DFT results

r²SCAN predicts that a neutral O monovacancy in ZrSc2O in No. 65 (36-atom supercell) has a density of states within about 0.4 eV of the Fermi level of 0.864 states/eV per atom.
optPBE-vdW gives Co3RuMn4 in No. 47 a density of states within about 0.4 eV of the Fermi level of 0.917 states/eV per atom, a spin polarisation near the Fermi level of 69.98 % and a largest spin moment on one atom of 2.862 μB.
PBEsol predicts that a neutral Ge monovacancy (site 6 of 6) in Ge6Si5C3 in No. 8 (28-atom supercell) has a density of states within about 0.4 eV of the Fermi level of 0.134 states/eV per atom.
r²SCAN gives ZnPtCu3 in No. 15 a density of states within about 0.4 eV of the Fermi level of 0.309 states/eV per atom.
HSE06 predicts that RuMgAs in No. 129 has a density of states within about 0.4 eV of the Fermi level of 0.385 states/eV per atom.
HSE06 predicts that Fe2Si in No. 189 has a density of states within about 0.4 eV of the Fermi level of 0.317 states/eV per atom, a spin polarisation near the Fermi level of -31.12 % and a largest spin moment on one atom of 2.883 μB.
HSEsol predicts that In2Ti2N in No. 166 has a density of states within about 0.4 eV of the Fermi level of 0.409 states/eV per atom.
optB88-vdW gives La3Y5Bi4As2Te2 in Cm a density of states within about 0.4 eV of the Fermi level of 0.347 states/eV per atom.